Calculated properties

Q: What does DFT-PBEsol give for the (010) surface of FeB-type YNi [Pnma] (4.1 Å film)?
A: The surface energy per unit area is 1.38 J/m^2.

Task: estimate the PET-OMat-S (machine-learned potential) result for the (100) surface of InNiPdSb [Pmn2₁] (slab thickness = 5.5 Å).
Answer: surface energy per unit area 0.88 J/m^2

Q: What does DFT-PBEsol give for the (112̄0) surface of γ-molybdenum monocarbide [P6̄m2] (slab thickness = 5.8 Å)?
A: The surface energy per unit area is 3.74 J/m^2.

Q: What does DFT-PBE give for the (112̄0) surface of AgCo [R3̄m] (slab thickness = 6.8 Å)?
A: The surface energy per unit area is 1.05 J/m^2.

Task: estimate the DFT-PBE result for the (112̄0) surface of SnPbSSe [R3m] (slab thickness = 6.4 Å).
Answer: surface energy per unit area 0.35 J/m^2

Q: What does AM05 give for the (010) surface of VTiO₄ [Cmmm] (slab thickness = 6.5 Å) (remark: doubtful: it includes the strain energy of another functional's geometry)?
A: The surface energy per unit area is 0.33 J/m^2.

Q: What does PET-OMat-S (machine-learned potential) give for the (112̄0) surface of Cd₃S₂Se [P3m1] (slab thickness = 6.4 Å)?
A: The surface energy per unit area is 0.34 J/m^2.

Q: What does DFT (r2SCAN) give for the (100) surface of NbTiO₄ [I4̄m2] (slab thickness = 5.9 Å) (remark: doubtful: it includes the strain energy of another functional's geometry)?
A: The surface energy per unit area is 0.86 J/m^2.

Task: estimate the DFT-PBE result for the (001) surface of WGe2 [I4/mmm] (16.6 Å film).
Answer: surface energy per unit area 1.51 J/m^2

Task: estimate the DFT-PBE result for the (112̄0) surface of Sn₂PdAu [P3̄m1] (slab thickness = 6.3 Å).
Answer: surface energy per unit area 0.75 J/m^2

Q: What does DFT-PBEsol give for the (110) surface of fluorite-type Al2Cu [Fm-3m] (10.1 Å film)?
A: The surface energy per unit area is 1.41 J/m^2.

Task: estimate the MACE-MPA-0 (machine-learned potential) result for the (112̄0) surface of TiSiC₂ [P6₃mc] (slab thickness = 6.4 Å).
Answer: surface energy per unit area 1.84 J/m^2

Q: What does DFT-PBEsol give for the (112̄0) surface of CSi₃ [R3m] (slab thickness = 5.1 Å)?
A: The surface energy per unit area is 1.18 J/m^2.

Q: What does PW91+U give for the (11-20) surface of CdZnS2 [R3m] (8.0 Å film) (remark: doubtful: it includes the strain energy of another functional's geometry)?
A: The surface energy per unit area is 0.33 J/m^2.

Q: What does PET-OMAD-S (machine-learned potential) give for the (100) surface of SnCu₂Ag [Pmn2₁] (slab thickness = 4.4 Å)?
A: The surface energy per unit area is 0.89 J/m^2.

Task: estimate the DFT (r2SCAN) result for the (110) surface of CaCl2 [Fm-3m] (9.4 Å film) (remark: doubtful: it includes the strain energy of another functional's geometry).
Answer: surface energy per unit area 0.29 J/m^2

Q: What does PET-OMat-S (machine-learned potential) give for the (100) surface of AuCoSi₂ [Pmn2₁] (slab thickness = 5.3 Å)?
A: The surface energy per unit area is 1.18 J/m^2.

Q: What does DFT-PBEsol give for the (10-10) surface of Zr3CN2 [P-3m1] (11.3 Å film)?
A: The surface energy per unit area is 2.95 J/m^2.

Q: What does PET-MAD-S 1.6 (machine-learned potential) give for the (010) surface of sodium bismuth sulfide (NaBiS₂) [Fdd2] (slab thickness = 8.7 Å)?
A: The surface energy per unit area is 0.30 J/m^2.

Task: estimate the vdW-DF-cx result for the (010) surface of hafnium titanate (HfTiO₄) [P2₁2₁2] (slab thickness = 10.1 Å) (remark: doubtful: it includes the strain energy of another functional's geometry).
Answer: surface energy per unit area 1.53 J/m^2

Task: estimate the DFT-PBE result for the (001) surface of Ag₂Li [P2/m] (slab thickness = 6.7 Å) (remark: doubtful: it includes the strain energy of another functional's geometry).
Answer: surface energy per unit area 0.80 J/m^2

Task: estimate the rSCAN result for the (112̄0) surface of Al₅P₂As₃ [R3m] (slab thickness = 6.0 Å) (remark: doubtful: it includes the strain energy of another functional's geometry).
Answer: surface energy per unit area 0.96 J/m^2

Q: What does SevenNet-0+D3(BJ) (machine-learned potential) give for the (001) surface of ZrTiO4 [P2/c] (5.1 Å film)?
A: The surface energy per unit area is 1.15 J/m^2.

Task: estimate the DFT-PBE result for the (110) surface of NaCl-type tin monoselenide (slab thickness = 10.5 Å) (remark: doubtful: it includes the strain energy of another functional's geometry).
Answer: surface energy per unit area 0.35 J/m^2

Task: estimate the DFT-PBEsol result for the (110) surface of B2 nickel monoaluminide (slab thickness = 8.1 Å).
Answer: surface energy per unit area 1.80 J/m^2

Task: estimate the DFT (r2SCAN) result for the (100) surface of orthorhombic rhodium germanide (slab thickness = 11.3 Å) (remark: doubtful: it includes the strain energy of another functional's geometry).
Answer: surface energy per unit area 2.16 J/m^2

As measured, Ag (Fm-3m) has a mean surface energy of 1.1 J/m² (at the melting point).
Q: What does PET-MAD-S 1.6 (machine-learned potential) give for the (100) surface of silver (Ag) [C2/m] (slab thickness = 8.8 Å)?
A: The surface energy per unit area is 1.10 J/m^2.

Task: estimate the vdW-DF-C09 result for the (010) surface of AgMgN [Pnma] (slab thickness = 3.6 Å) (remark: doubtful: it includes the strain energy of another functional's geometry).
Answer: surface energy per unit area 1.24 J/m^2

Task: estimate the DFT (LDA) result for the (100) surface of Fe₂CaPAs [I4mm] (slab thickness = 3.8 Å) (remark: doubtful).
Answer: surface energy per unit area 1.92 J/m^2

Task: estimate the DFT-PBEsol result for the (112̄0) surface of δ1-molybdenum mononitride (slab thickness = 4.3 Å).
Answer: surface energy per unit area 2.37 J/m^2

Task: estimate the DFT-PBE result for the (100) surface of LaAgOS [P4/nmm] (8.1 Å film) (remark: doubtful: it includes the strain energy of another functional's geometry).
Answer: surface energy per unit area 0.84 J/m^2

Task: estimate the PET-OMAD-S (machine-learned potential) result for the (112̄0) surface of Pb₃SSeTe [P3m1] (slab thickness = 6.6 Å).
Answer: surface energy per unit area 0.52 J/m^2